DFT results

At the RPBE ΔSCF on r²SCAN+rVV10 geometries level, a Si atom (in Br3Si; bonded to 3 Br, and to Si of the surface) of reacted SiBr4 (split into Br3Si (on Ni and Si) and Br (on Si)) on clean (010) face of orthorhombic NiSi (Pnma, shortest axis b) (adsorbate coverage of 0.89 per nm²) (remark: its lab check passed, but had no case like this; the thin slab distorts; the surface is metastable, as it has a lower form; other products may be lower) shows a binding energy of the Si 2p3/2 photoemission line (zero at the Fermi level, calibrated using one measured line) of 101.61 eV and a Si 2p3/2 relative binding energy (substrate line set to zero) of 1.93 eV.
At the r²SCAN ΔSCF on r²SCAN+rVV10 geometries level, a surface Si atom (bonded to 4 N, and to O of the adsorbate; 1.7 Å below the adsorbate-free surface's top heavy atom) beside intact adsorbed MeCHO on amorphous Si3N4 with 4.3 NH2 and 4.3 NH per nm² (coverage 0.86 per nm²) (remark: its lab check passed, but had no case like this; one small patch, and a learned potential made the glass; the surface is metastable, as it has a lower form; at best metastable, as a reacted form is lower) shows a Si 2p3/2 BE (vs. E_vac of the adsorbate-free surface, one-point calibration to experiment) of 105.40 eV, a Si 2p3/2 relative binding energy (substrate line set to zero) of 0.17 eV, a Si 2p3/2 CLS in the initial-state approximation, relative to the substrate peak of 0.14 eV and a Si 2p3/2 final-state shift vs. the substrate line of 0.03 eV.
According to RPBE ΔSCF on r²SCAN+rVV10 geometries, a surface Si atom (bonded to 3 Co and 3 Si, and to F of the adsorbate; 0.1 Å below the adsorbate-free surface's top heavy atom; one of 2 alike) beside reacted SF4 (split into FS (on Co and Si) and 3 × F (on Si)) on pristine CoSi2(111) terminated by a complete Si–Co–Si triple layer (adsorbate coverage of 0.91 per nm²) (remark: its lab check passed, but had no case like this; other products may be lower) has a binding energy of the Si 2p3/2 photoemission line (zero at the Fermi level, calibrated using one measured line) of 99.99 eV and a Si 2p3/2 relative binding energy (substrate line set to zero) of 0.49 eV.
According to r²SCAN ΔSCF on r²SCAN+rVV10 geometries, a surface Si atom (bonded to 3 Si, and to F of the adsorbate; 0.4 Å below the adsorbate-free surface's top heavy atom) beside intact adsorbed TaF5 on p(2×2) asymmetric-dimer reconstruction of clean Si(100) (adsorbate coverage of 0.85 per nm²) (remark: its lab check passed, but had no case like this; partly dissociated, with a bond stretched by over 18%) has a Si 2p3/2 BE (vs. E_vac of the adsorbate-free surface, one-point calibration to experiment) of 105.35 eV, a Si 2p3/2 relative binding energy (substrate line set to zero) of 1.10 eV, a Si 2p3/2 CLS in the initial-state approximation, relative to the substrate peak of 0.86 eV and a Si 2p3/2 final-state shift vs. the substrate line of 0.24 eV.
At the PBEsol ΔSCF on r²SCAN+rVV10 geometries level, SiO2(0001) (α-quartz, 9.7 geminal silanols/nm²) (remark: its lab check passed, but had no case like this) shows a Si 2p3/2 binding energy (interior line, about 5 Å deep, referenced to the vacuum level, calibrated to one measured line) of 108.44 eV and an O 1s binding energy (interior line, about 5 Å deep, referenced to the vacuum level, calibrated to one measured line) of 537.98 eV.
At the PBEsol ΔSCF on r²SCAN+rVV10 geometries level, a Si atom (bonded to 4 O) of intact adsorbed Si(OEt)4 on clean (0001)-oriented α-Al2O3 surface (adsorbate coverage of 0.73 per nm²) (remark: its lab check passed, but had no case like this) shows a Si 2p3/2 BE (vs. E_vac of the adsorbate-free surface, one-point calibration to experiment) of 108.16 eV.
At the PBEsol ΔSCF on r²SCAN+rVV10 geometries level, a surface Si atom (bonded to 2 Si and 4 Ti, and to Co of the adsorbate; level with the adsorbate-free surface's top heavy atom; one of 2 alike) beside intact adsorbed CoCp2 on bare, unpassivated (001) surface of the C54 polymorph of TiSi2 (adsorbate coverage of 0.64 per nm²) (remark: its lab check passed, but had no case like this; the thin slab distorts; the surface is metastable, as it has a lower form; partly dissociated, with a bond stretched by over 18%) shows a binding energy of the Si 2p3/2 photoemission line (zero at the Fermi level, calibrated using one measured line) of 99.27 eV and a Si 2p3/2 relative binding energy (substrate line set to zero) of 0.11 eV.
According to PBEsol ΔSCF on r²SCAN+rVV10 geometries, a Si atom (bonded to N and 3 C; one of 2 alike) of intact adsorbed SiMe3(NHSiMe3) on bare, unpassivated (-111) surface of the monoclinic polymorph of HfO2 (adsorbate coverage of 0.76 per nm²) (remark: its lab check passed, but had no case like this; at best metastable, as a reacted form is lower) has a Si 2p3/2 BE (vs. E_vac of the adsorbate-free surface, one-point calibration to experiment) of 106.32 eV.
According to r²SCAN ΔSCF on r²SCAN+rVV10 geometries, a Si atom (bonded to 3 N, and to 2 Rh of the surface) of intact adsorbed SiH(NMe2)3 on bare Rh(111) (coverage 1.01 per nm²) (remark: its lab check passed, but had no case like this; partly dissociated, with a bond stretched by over 18%; at best metastable, as a reacted form is lower) has a binding energy of the Si 2p3/2 photoemission line (zero at the Fermi level, calibrated using one measured line) of 100.35 eV.
According to PBEsol ΔSCF on r²SCAN+rVV10 geometries, a Si atom (bonded to 2 F, and to 3 Ru of the surface) of intact adsorbed SiF2 on adsorbate-free Ru(0001) (adsorbate coverage of 0.99 per nm²) (remark: its lab check passed, but had no case like this) has a binding energy of the Si 2p3/2 photoemission line (zero at the Fermi level, calibrated using one measured line) of 100.41 eV.
According to r²SCAN ΔSCF on r²SCAN+rVV10 geometries, a Si atom (in C3H9Si; bonded to 3 C, and to O of the surface) of the adsorbed product of the step SiMe3(NMe2) → SiMe3* + NMe2* on clean anatase-TiO2(101) slab (adsorbate coverage of 0.86 per nm²) (remark: its lab check passed, but had no case like this; the product may have lower forms) has a Si 2p3/2 BE (vs. E_vac of the adsorbate-free surface, one-point calibration to experiment) of 106.31 eV.
According to PBEsol ΔSCF on r²SCAN+rVV10 geometries, a surface Si atom (bonded to 3 C, and to O of the adsorbate; level with the adsorbate-free surface's top heavy atom; one of 2 alike) beside reacted O3 (split into OH (with H from the slab, on Si) and HO2 (with H from the slab, on Si)) on 4H-SiC(0001), with one H on each top Si atom (coverage 1.02 per nm²) (remark: other products may be lower) has a Si 2p3/2 BE (vs. E_vac of the adsorbate-free surface, one-point calibration to experiment) of 105.83 eV and a Si 2p3/2 relative binding energy (substrate line set to zero) of 0.25 eV.